r2SCAN meta-GGA run on Ti3VSi8 (Amm2) finished: lattice parameter a = 7.112 angstrom, lattice constant b = 3.497 angstrom, unit-cell edge length c = 13.36 angstrom, volumetric mass density = 4.192 g/cm³, nearest-neighbor distance averaged over all atoms = 2.474 angstrom, shortest Ti–neighbor distance in the first coordination shell = 2.552 angstrom